When Mn2Co3Pt4Ni3 in P2/m (+4.5% biaxial strain in the (001) plane) is calculated with PBEsol, the cell parameter a is 5.488 Å, the lattice constant b is 2.771 Å, the lattice constant c is 10.39 Å, the calculated density is 13.53 g cm⁻³, the mean NN distance is 2.544 Å and the smallest first-neighbour distance of nickel is 2.518 Å.